First-principles data

GGA-PBE predicts that an AlGaInN3(001) slab [P21, No. 4] (14.6 Å film) has an E_vac − E_VBM of 6.04 eV.

GGA-PBEsol predicts that hafnium titanate [I41/a, No. 88] (remark: doubtful) has a static dielectric constant of 31.3. Experimentally, HfTiO4 (phase not stated) has a static permittivity of 34.6 (ceramic, furnace-cooled (low) form).